* Nb5Cr4Fe [P4/mmm, #123], (101) face, slab thickness = 9.0 Å: PBEsol (remark: doubtful) density of states within about 0.2 eV of the Fermi level 0.964 states/eV per atom, spin polarisation near the Fermi level 1.42 %, largest spin moment on one atom 2.885 μB